Computed values

Q: What does RPBE ΔSCF on r²SCAN+rVV10 geometries give for a surface Co atom (bonded to 9 Co, and to F of the adsorbate; level with the adsorbate-free surface's top heavy atom; one of 6 alike) beside reacted ClF3 (split into Cl (on Co) and 3 × F (on Co)) on Co(0001) (clean surface) (surface coverage 1.19 nm⁻²) (remark: its lab check passed, but had no case like this; other products may be lower; about the mean of a spin-split line)?
A: The EB(Co 2p3/2) − EB(substrate Co 2p3/2) is -0.16 eV.

Task: estimate the RPBE ΔSCF on r²SCAN+rVV10 geometries result for a surface Co atom (bonded to 7 Si, and to I of the adsorbate; 0.5 Å below the adsorbate-free surface's top heavy atom) beside reacted HI (split into I (on Co and Si) and H (on Co)) on bare CoSi2(111), ending in a Si-Co-Si trilayer (coverage 0.91 per nm²) (remark: its lab check passed, but had no case like this; other products may be lower).
Answer: EB(Co 2p3/2) − EB(substrate Co 2p3/2) -0.29 eV